DFT results

DD-RSH-CAM predicts that Ge_Al in zinc-blende AlSb has a shortest Ge–Sb separation, defect charge 0 of 2.72 Å, a Ge displacement from the ideal lattice site, charge state 0 of 0.06 Å, a shortest Ge–Sb separation, defect charge -1 of 2.70 Å and a Ge displacement from the ideal lattice site, charge state -1 of 1.73 Å.